DFT results

monoclinic ThCdRb₂O₄ (P2/m, no. 10)
functional: r²SCAN
E_hull: 46 meV/atom
cohesive energy per atom: 4.81 eV per atom
volumetric mass density: 6.68 g/cm³
heat of formation with spin-orbit effects included: -2.328 eV per atom